Simulation summary

[MACE-MPA-0 (machine-learned potential)] skutterudite CeRu4P12, under 4 GPa (remark: without LO-TO splitting): top zone-centre optical mode = 426 cm⁻¹